Simulation summary

Q: What does HSE03 give for the Ca(Mg)[0] defect (14-fold site) in CaMg8Al4 (C2/m, monoclinic) (26 atoms/cell)?
A: The density of states within about 0.4 eV of the Fermi level is 0.372 states/eV per atom.

Q: What does optB88-vdW give for the Zr(i)[0] defect in HfZrC2 (P-3m1, trigonal) (36-atom supercell, referenced to the pure elements) (remark: doubtful: it includes the strain energy of another functional's geometry)?
A: The defect formation energy is 9.11 eV.

Q: What does HSE06 hybrid DFT give for the (010) facet of Mn2TiSe4 (Cm, monoclinic) (film 7.0 angstroms in thickness)?
A: The net moment is 1.43 μB/atom.

Q: What does HSE06 hybrid DFT give for the (110) surface of Ti4CN3 (P2/c) (7.6 Å film)?
A: The calculated band gap is 0.00 eV.